reaction Cu(hfac)(cod)* → Cu(CF3C(O)CC(CF3)O)(cod)* + H* on Al-terminated θ-CuAl2(001) precovered with 1.6 hfac per nm², 1.83 nm² cell, cod: 1,5-cyclooctadiene, hfac: hexafluoroacetylacetonate by optB88-vdW//rev-vdW-DF2 (remark: the same calculation in rev-vdW-DF2 missed its lab check on clean surfaces' barriers; the surface itself rearranges; the layer rearranges into a higher form than its reference, and a lower one may exist; the clean surface was searched harder than the layer; it binds differently on the clean surface) => difference in gas-referenced transition-state energy between the covered and clean surfaces (covered − clean) 0.59 eV
reaction RuCp2* → Ru(Cp)* + (Cp)* on Ru(0001) precovered with 7.5 CO per nm², slab cell with a surface area of 1.59 nm² by RPBE//rev-vdW-DF2 (remark: DFT didn't follow the whole path; the clean surface's value is doubtful) => difference in gas-referenced transition-state energy between the covered and clean surfaces (covered − clean) 0.62 eV
NH3* → NH2* + H* on acac-precovered Ir(211) (1.6 acac/nm²), 1.82 nm² cell, acac: acetylacetonate by rev-vdW-DF2 (remark: this method missed its lab check on clean surfaces' barriers; the layer has a lower arrangement that the search missed; counts from the reactant's rearranged layer; the search may have missed a lower arrangement of the layer; the clean surface's cell may differ in width) => difference in gas-referenced transition-state energy between the covered and clean surfaces (covered − clean) 0.23 eV
reaction Rh(Me-amd)(CO)2* + H* → Rh(CO)2* + HMe-amd* on Rh(111) precovered with 10.2 H per nm², 1.57 nm² cell, HMe-amd: N,N'-dimethylacetamidine, Me-amd: N,N'-dimethylacetamidinate by rev-vdW-DF2 (remark: this method missed its lab check on clean surfaces' barriers; the barrier may be far too high, as the path may not begin at the reactant's lowest pose; DFT didn't follow the whole path; the clean surface's cell may differ in width) => difference in gas-referenced transition-state energy between the covered and clean surfaces (covered − clean) 0.52 eV
dissociation of adsorbed (CH3)2NNH2 into adsorbed CH3N(CH2)NH2 and H on Mo(110) with 2.3 preadsorbed Cp ligands per nm², slab cell with a surface area of 1.75 nm² by rev-vdW-DF2 (remark: this method missed its lab check on clean surfaces' barriers; the clean surface's cell may differ in width) => difference in gas-referenced transition-state energy between the covered and clean surfaces (covered − clean) 0.56 eV
reaction Si3H8* → SiH3SiHSiH3* + H* on Ru/Si-terminated CsCl-type RuSi(110) with 2.1 trimethylenemethane (tmm) per nm² preadsorbed, 0.97 nm² cell, tmm: trimethylenemethane by r2SCAN+rVV10//rev-vdW-DF2 (remark: the same calculation in rev-vdW-DF2 missed its lab check on clean surfaces' barriers; the barrier may be far too high, as the path may not begin at the reactant's lowest pose; the clean surface was searched harder than the layer) => difference in gas-referenced transition-state energy between the covered and clean surfaces (covered − clean) 1.11 eV
Br loss from TaBr5* to give TaBr4* and Br* on the Si-terminated (10-12) facet of TaSi2 already carrying 11.8 Si adatoms per nm², slab cell with a surface area of 1.53 nm² by rev-vdW-DF2 (remark: this method missed its lab check on clean surfaces' barriers; the clean surface was searched harder than the layer) => difference in gas-referenced transition-state energy between the covered and clean surfaces (covered − clean) 0.56 eV
the reaction Mo((CH3)3CN)2(N(CH3)2)2* → Mo((CH3)3CN)2(CH3NCH2)(N(CH3)2)* + H* on Si-terminated tetragonal MoSi2(112) precovered with 19.4 Mo per nm², 1.65 nm² cell by RPBE//rev-vdW-DF2 (remark: the clean surface was searched harder than the layer; only an estimate, as no saddle converged) => difference in gas-referenced transition-state energy between the covered and clean surfaces (covered − clean) -3.45 eV
splitting of adsorbed WOCl4 into adsorbed WCl4 and one O adatom on the Si-terminated (112) face of tetragonal WSi2 precovered with oxygen at an areal density of 12.1 atoms/nm², slab cell with a surface area of 1.24 nm² by rev-vdW-DF2 (remark: this method missed its lab check on clean surfaces' barriers; the barrier may be far too high, as the path may not begin at the reactant's lowest pose; the surface itself rearranges; the layer rearranges into a higher form than its reference, and a lower one may exist; may include a further rebuilding of the surface; it binds differently on the clean surface) => difference in gas-referenced transition-state energy between the covered and clean surfaces (covered − clean) 2.11 eV
the reaction SiHCl3* → SiCl3* + H* on Si-terminated NbSi2(10-12) precovered with 6.5 Br per nm², 1.53 nm² cell by RPBE//rev-vdW-DF2 (remark: the barrier may be too high, as the path starts above the reactants' lowest state; the surface itself rearranges; the layer rearranges into a higher form than its reference, and a lower one may exist; the clean surface's value is doubtful) => difference in gas-referenced transition-state energy between the covered and clean surfaces (covered − clean) 1.95 eV
reaction Ti(CH3)2Cp2* → Ti(cyclo[CCHCHCHCH])(CH3)2(Cp)* + H* on Si-terminated C54-TiSi2(111) precovered with 7.7 CH3 per nm², slab cell with a surface area of 1.82 nm² by RPBE//rev-vdW-DF2 (remark: the surface itself rearranges; the clean surface was searched harder than the layer) => difference in gas-referenced transition-state energy between the covered and clean surfaces (covered − clean) 2.25 eV
RhCl(CO)* → RhCl* + CO* reaction on Si-precovered (15.2 Si/nm²), Si-terminated RhSi(011) of MnP type with axes b < a < c, slab cell with a surface area of 1.58 nm² by RPBE//rev-vdW-DF2 (remark: the barrier may be too high, as the path starts above the reactants' lowest state; the clean surface was searched harder than the layer; the clean surface's value is doubtful) => difference in gas-referenced transition-state energy between the covered and clean surfaces (covered − clean) -0.15 eV
reaction Co(tmeda)Cl2* → Co(tmeda)Cl* + Cl* on Si-terminated CoSi2(111) precovered with 8.1 Cl per nm², 1.49 nm² cell, tmeda: tetramethylethylenediamine by RPBE//rev-vdW-DF2 (remark: the barrier may be far too high, as the path may not begin at the reactant's lowest pose; the surface itself rearranges; the clean surface was searched harder than the layer; only an estimate, as no saddle converged; it binds differently on the clean surface) => difference in gas-referenced transition-state energy between the covered and clean surfaces (covered − clean) 2.52 eV
the reaction ScCp2Cl* → ScCp2* + Cl* on Al/Sc-terminated Al3Sc(111) precovered with 15.3 Al per nm², 2.03 nm² cell by RPBE//rev-vdW-DF2 (remark: the surface itself rearranges; the layer rearranges into a higher form than its reference, and a lower one may exist; only an estimate, as no saddle converged; it binds differently on the clean surface) => difference in gas-referenced transition-state energy between the covered and clean surfaces (covered − clean) 0.13 eV
the reaction TiF4* → TiF3* + F* on Al-terminated γ-TiAl(110) precovered with 8.8 CH3 per nm², 1.37 nm² cell by rev-vdW-DF2 (remark: this method missed its lab check on clean surfaces' barriers; the layer has a lower arrangement that the search missed; the barrier may be too high, as the path starts above the reactants' lowest state; the surface itself rearranges; the layer rearranges into a higher form than its reference, and a lower one may exist; the search may have missed a lower arrangement of the layer; may include a further rebuilding of the surface; the layer is metastable) => difference in gas-referenced transition-state energy between the covered and clean surfaces (covered − clean) 1.03 eV
the reaction SiH2I2* → SiHI2* + H* on Si-terminated Mo3Si(110) precovered with 5.9 I per nm², 1.35 nm² cell by rev-vdW-DF2 (remark: this method missed its lab check on clean surfaces' barriers; the layer rearranges into a higher form than its reference, and a lower one may exist; it binds differently on the clean surface) => difference in gas-referenced transition-state energy between the covered and clean surfaces (covered − clean) 2.33 eV